When ordered Ag₂Mo₀.₅W₀.₅O₄ (F-43m) is calculated with PET-OMat-S (machine-learned potential) (remark: doubtful: the cell and its end members may not have kept one structure), the mixing energy relative to Ag₂MoO₄ and Ag₂WO₄ in the Fd-3m structure is -0.101 meV per atom.